Calculated properties

1. M-phase (P21/c) ZrO2 (100) film with 6 layers of metal ions and vacuum on both sides, clean surface: r2SCAN+rVV10 (remark: this method missed its lab check) (d_1,2 − d_bulk)/d_bulk for cation planes numbered from the surface (mean over both sides of the slab) -2.1 %, (d_2,3 − d_bulk)/d_bulk for cation planes numbered from the surface (mean over both sides of the slab) 0.3 %, (d_3,4 − d_bulk)/d_bulk for cation planes numbered from the surface (mean over both sides of the slab) -0.3 %